First-principles data

Formula & System & Theory & Remark & Energy difference ΔE relative to the rutile structure [meV per formula unit] \\
\hline
(Bi, F) co-doped anatase TiO2 (1 Bi_Ti + 1 F_O in 16 f.u.) & stress-free, lowest-energy arrangement identified & r²SCAN+rVV10 & this method missed its lab check; the rutile cell can't hold a distortion that may lower it; these methods wrongly put other TiO2 phases below rutile & -2.2 \\
α-PbO2-type TiO2 with 4 P for Ti and 1 Ti vacancy in 12 formula units & stress-free, lowest-energy arrangement identified & HSE06 on r²SCAN+rVV10 geometries & the same calculation in r2SCAN+rVV10 missed its lab check; the rutile cell is partly reconstructed; the α-PbO2-type cell is probably only metastable; the α-PbO2-type cell is partly reconstructed; these methods wrongly put other TiO2 phases below rutile; the α-PbO2-type cell's phonons weren't tested & 173.8 \\
anatase TiO2:Sc (2 Sc replacing Ti, 1 O vacancy, 24-formula-unit cell) & stress-free, lowest-energy arrangement identified & HSE06 on r²SCAN+rVV10 geometries & the same calculation in r2SCAN+rVV10 missed its lab check; these methods wrongly put other TiO2 phases below rutile & -96.1 \\